| crystal | symmetry | theory | remark | bulk modulus K [GPa] |
|---|---|---|---|---|
| AgNa2BiBr6 | R3 | PET-MAD-S 1.6 (machine-learned potential) | - | 23 |
| Ba₃S₂Te | P-3m1, no. 164 | PBEsol+D3(BJ) | - | 45 |
| Li₆OTe₂ | Fm-3m, no. 225 | SevenNet-l3i5 (machine-learned potential) | - | 25 |
| MoNi₂ | Cmcm, no. 63 | GGA-PBEsol | - | 260 |
| Nb3W3Ge2Si | P-62m | HSE | - | 244 |
| AuCuF₆ | R-3, no. 148 | LDA | doubtful: it relaxed to a cell whose proportions differ from the given one's by over 8% | 47 |
| SrCrF6 | P312 | PET-OMat-S (machine-learned potential) | - | 32 |
| CaNNbO₂ | P4mm, no. 99 | MACE-MPA-0 (machine-learned potential) | - | 102 |
| Ca₂CuIrN₂ | Pmmm, no. 47 | PET-OMat-S (machine-learned potential) | - | 104 |
| V₅Zn | Cmmm, no. 65 | PET-MAD-S 1.6 (machine-learned potential) | - | 147 |
| VNi | P21/m | HSE | - | 227 |
| N₃WY | Pm, no. 6 | GGA-PBEsol | - | 138 |
| KNbO₆Y₂ | R3, no. 146 | MACE-MPA-0 (machine-learned potential) | - | 99 |
| Ga4PAs2Sb | I-4 | r²SCAN | - | 70 |
| ordered Sc₀.₆₂₅Al₀.₃₇₅N | R-3m, no. 166 | PET-MAD-S 1.6 (machine-learned potential) | - | 216 |
| Al₅GaN₅P | P3m1, no. 156 | GGA-PBEsol | - | 161 |